First-principles data

We ran r2SCAN+rVV10 on an isolated slab with 2 metal-atom layers built from bulk ferroelectric Pca21 Hf0.5Zr0.5O2 in the (111) orientation (spontaneous polarization along c, Hf and Zr on alternating atomic planes, 1 F⁻ per 45 Å² added at the positive surface with an equal number of O exchanged for F at the negative one) (remark: not checked against measurements; the k-mesh can miss a band edge) and found that its ionization potential of the positively poled surface is 7.57 eV, its IE of the P⁻ face is 7.03 eV, its electron affinity of the positive polar surface is 3.32 eV, its EA of the negatively polarized surface is 2.79 eV and its theoretical VBM–CBM gap (counting any surface states) is 4.25 eV.